## layered hexagonal phase of GaN containing zinc at 16.7% and hafnium at 16.7% of the cation sites, constrained to stay flat, ε_xx = ε_yy = +2% referred to the wurtzite phase's (0001) plane, one SQS realization, Ga₃₂Zn₈Hf₈N₄₈
DFT-PBEsol results
remark: the same calculation in HSE06 missed its lab check
calculated band-gap energy (counting any defect levels): 1.19 eV

## amorphous Ga-Zn oxide (Ga:Zn = 5:1), O atom (bonded to 3 Ga; 2.55 Å from the defect) at an O vacancy holding two H (charge 0; as two H on metals; the missing O was bonded to 3 Ga; nearest metals Ga at 1.7 Å, Ga at 1.9 Å, Ga at 2.3 Å, Ga at 3.3 Å and Ga at 3.4 Å)
HSE06 on r2SCAN geometries results
remark: such values missed their lab check; a learned potential made the glass
¹⁷O quadrupole coupling C_Q (eQV_zz/h): 4.67 MHz

## hydroxyl-bearing (111) face of Y₂O₃ (bixbyite structure) with 3.1 OH per nm² in bridging sites, band of the O-H stretch of OH bonded to three Y (one mode per cell) at the reacting site before the step O-H* + SiMe3(NMe2) → O-SiMe3* + HNMe2, simulation cell of 1.9 nm²
rev-vdW-DF2 results
mean bond length ⟨r⟩ of the stretching bonds: 0.971 Å

## GaN (gallium mononitride), As-for-N substitution paired with a Sc-for-Ga substitution, charge +2, spin 1, about Cs symmetry, nucleus: Ga with 4 N at 1.95 to 1.96 Å, 3.51 Å from the atom with the most spin
DFT-HSE06 results
remark: the isotropic part lacks core polarization
smallest-magnitude principal value of the ⁶⁹Ga hyperfine tensor: -13.1 MHz
middle principal value of A(⁶⁹Ga) by magnitude: -13.2 MHz
principal value of A(⁶⁹Ga) with the greatest magnitude: -14.3 MHz

## layer of atomic O on the Si-terminated MnP-type RhSi(011) surface, b < a < c, 10.1 × 10¹⁴ cm⁻² O
BEEF-vdW on rescaled rev-vdW-DF2 geometries results
remark: the same calculation in rev-vdW-DF2 missed its lab check on pure metals; the layer reconstructs the surface, and other reconstructions may be lower; metastable, as a structure with a displaced host atom lies over 1 eV lower
mean adsorption energy per adsorbed O atom with respect to gaseous H₂O minus H₂, negative = exothermic: -0.18 eV

## the reaction CH3NH* → CH3N* + H* on Al-terminated Ni2Al3(10-11)
optB88-vdW//rev-vdW-DF2 results
remark: the same calculation in rev-vdW-DF2 missed its lab check
activation energy (E_a) relative to the adsorbed reactant state: 1.49 eV

## monolayer of NbOI₂-type NbOClI (Cl and I on alternate bridges, with the metals paired across Cl), without the polar distortion, lattice held at that of the polar form
r2SCAN+rVV10 results
remark: not checked against measurements
relative energy vs. the polar state: 21.56 meV per 8-atom cell

## SiO2 on Si(001) under 1.5% biaxial tension, Si atom (bonded to 3 Si at 2.36 to 2.40 Å; 2.1 Å from the defect's centre; 3.4 Å into the Si from the interface) at a Si vacancy (charge 0; 2.1 Å into the Si from the interface) in a stack
r2SCAN ΔSCF on HSE06 geometries results
remark: atoms' shifts narrowly missed their lab check; one small model of the interface; atoms move off their sites; the frozen core made Si's shifts 12% too large in test molecules
Si 2p core-level shift relative to the same atom in the defect-free structure: -0.45 eV

## β-Si3N4(0001) with 6.0 F and 6.0 NH per nm², surface Si atom (bonded to 3 N, and to C of the adsorbate; 1.2 Å below the adsorbate-free surface's top heavy atom) beside reacted AlEt3 (split into C4H10AlF (with F from the slab, on F) and C2H5 (on Si)), coverage 0.67 per nm²
r2SCAN+rVV10 results
remark: other products may be lower
minimum bond distance r_min(Si–N): 1.72 Å
length of the longest silicon–nitrogen bond: 1.75 Å
bond length between surface Si and adsorbate C: 1.86 Å

## MgO (magnesium monoxide), interstitial Fe atom, at the lowest point of the migration energy curve
DFT-r2SCAN results
remark: a rival form or path lies close; the supercell may bias an open shell's anisotropy; not checked against measurements
lowest principal value of the force dipole tensor at defect charge q = 0 (positive when it dilates the crystal): 21.8 eV
middle principal value of the elastic dipole tensor P_ij at q = 0 (positive = expands the crystal): 25.1 eV
elastic dipole tensor, max. principal value (q = 0, > 0 for expansion): 39.2 eV

## amorphous In-Ga-Zn oxide (In:Ga:Zn = 3:1:1), Ga atom (bonded to 4 O; 3.53 Å from the defect) at an O vacancy (charge +2; the missing O was bonded to 4 In; nearest metals In at 2.2 Å, In at 2.5 Å, In at 2.6 Å, In at 2.7 Å and In at 3.1 Å)
DFT-r2SCAN results
remark: not checked against measurements; a learned potential made the glass; without the cell's charged background, about 0.2 eV higher per unit of positive charge; with the core hole its sign may differ
initial-state Ga 1s core-level binding energy shift relative to the Ga average in the defect-free film: 0.10 eV
change in the atom's initial-state Ga 1s binding energy on introducing the defect: 0.08 eV

## third intermediate (INT3) in the aqueous cleavage of the Si-O bond of SiF₃-OSiH₃, a cluster model of SiO₂, by the OH⁻ anion, 6 further explicit waters, etchant at 1 mol/L, associative path; at this point: adduct
ωB97M-V/SMD//B3LYP-D4 results
WBI(Si–O_leaving): 0.48
central Si atomic charge (IAO): 1.91 e
partial charge on the leaving oxygen from intrinsic atomic orbital analysis: -0.98 e